Simulation summary

Y₃VC₂N₂ (P6₃/mmc) by r2SCAN meta-GGA => shear modulus 127 GPa, Young's modulus 307 GPa
Th₅CdGe₄ (R3m) by r2SCAN+rVV10 => volume 29 Å³/atom
SrFeMoO₄ (Pmc2₁) by r2SCAN+U => largest atomic moment 3.97 μB, magnetisation 0.28 T, lead of parallel spins over the best other order -108 meV per magnetic atom
Y₅B (P2₁/c) by r2SCAN meta-GGA => density 4.39 g/cm³, energy above competing phases 23 meV/atom, cohesive energy 4.60 eV/atom, states at Fermi level 0.82 per eV per atom